## GaAl3P4 (space group P-43m), Ba on Al's site, an ordered alloy
r²SCAN with HSE06 band edges + a polaron self-interaction correction results
remark: such peaks were too low in GaN; this method missed its lab check on levels
photoluminescence peak energy for radiative recombination of a conduction-band electron with the defect in charge state 0: 0.92 eV

## monoclinic ordered Sc0.125Al0.875N (space group No. 8), Mn substitutional on Sc (MnSc), alloy with an ordered atomic arrangement
r²SCAN with HSE06 band edges results
remark: such peaks were too low in GaN; this method missed its lab check on levels
emission peak energy for radiative hole capture in charge state -1: 2.17 eV

## cubic ordered AlSb0.75As0.25 (space group No. 215), Sn substitutional on Sb (SnSb), alloy with an ordered atomic arrangement
r²SCAN+rVV10 with HSE06 band edges results
remark: not converged with the cell's size; such peaks were too low in GaN; this method missed its lab check on levels
photoluminescence peak energy for radiative recombination of a conduction-band electron with the defect in charge state 0: 0.78 eV

## CdTe, Sn substitutional on Cd (SnCd)
r²SCAN+rVV10 with HSE06 band edges results
remark: such peaks were too low in GaN
emission peak energy for radiative hole capture in charge state 0: 0.70 eV

## B4C (space group Cm), interstitial K
r²SCAN with HSE06 band edges results
remark: a lower state may be missing; the carriers may be the host's own; such peaks were too low in GaN
emission peak energy for radiative hole capture in charge state 0: 2.26 eV

## 2H-MoTe2 (space group No. 194), Cu substitutional on Mo (CuMo)
r²SCAN+rVV10 with HSE06 band edges results
remark: a charge may not be stable; such peaks were too low in GaN; this method missed its lab check on levels
emission peak energy for radiative hole capture in charge state -1: 0.69 eV

## zircon (ZrSiO4), Cu substitutional on Zr (CuZr)
r²SCAN with HSE06 band edges results
remark: such peaks were too low in GaN; this method missed its lab check on levels
photoluminescence peak energy for radiative recombination of a conduction-band electron with the defect in charge state -1: 3.42 eV

## InAl3P4 (space group P-43m), Ge on P's site, an ordered alloy
r²SCAN with HSE06 band edges results
remark: such peaks were too low in GaN; this method missed its lab check on levels
photoluminescence peak energy for radiative recombination of a conduction-band electron with the defect in charge state 0: 1.28 eV

## rutile GeO2 (space group P42/mnm), Mn on Ge's site
r²SCAN with HSE06 band edges results
remark: such peaks were too low in GaN; this method missed its lab check on levels
emission peak energy for radiative hole capture in charge state -1: 2.24 eV

## cubic ordered Ga0.75Al0.25P (space group No. 215), H substitutional on P (HP), alloy with an ordered atomic arrangement
r²SCAN with HSE06 band edges results
remark: such peaks were too low in GaN
photoluminescence peak energy for radiative recombination of a conduction-band electron with the defect in charge state +2: 0.74 eV

## cubic ordered Mg0.125Zn0.875Se (space group No. 216), Ni substitutional on Zn (NiZn), ordered-alloy host, Wyckoff position 24g, coordinated by 4 Se atoms (mean bond length 2.46 Å)
r²SCAN with HSE06 band edges results
remark: such peaks were too low in GaN; this method missed its lab check on levels
emission peak energy for radiative hole capture in charge state -1: 1.72 eV

## cubic Dy2O3, Be substitutional on Dy (BeDy), 8a site, CN = 6 (O), d_avg = 2.28 Å
r²SCAN with HSE06 band edges + a polaron self-interaction correction results
remark: such peaks were too low in GaN; this method missed its lab check on levels
photoluminescence peak energy for radiative recombination of a conduction-band electron with the defect in charge state 0: 2.86 eV

## B-Nb2O5, Sr substitutional on Nb (SrNb)
r²SCAN with HSE06 band edges results
remark: a charge may not be stable; such peaks were too low in GaN
photoluminescence peak energy for radiative recombination of a conduction-band electron with the defect in charge state 0: 1.31 eV

## cubic ordered In0.75Al0.25As (space group No. 215), Rh substitutional on Al (RhAl), alloy with an ordered atomic arrangement
r²SCAN+rVV10 with HSE06 band edges results
remark: such peaks were too low in GaN
emission peak energy for radiative hole capture in charge state 0: 0.42 eV

## cubic ordered AlSb0.125As0.875 (space group No. 216), Sn substitutional on As (SnAs), ordered-alloy host, Wyckoff position 24g, coordinated by 4 Al atoms (mean bond length 2.47 Å)
r²SCAN with HSE06 band edges results
remark: such peaks were too low in GaN; this method missed its lab check on levels
emission peak energy for radiative hole capture in charge state -1: 0.68 eV

## BiSbTe3 (space group P2/m), Co on Sb's site, an ordered alloy
r²SCAN+rVV10 with HSE06 band edges results
remark: an unsure finite-size correction; a charge may not be stable; such peaks were too low in GaN; this method missed its lab check on levels
emission peak energy for radiative hole capture in charge state -2: 0.33 eV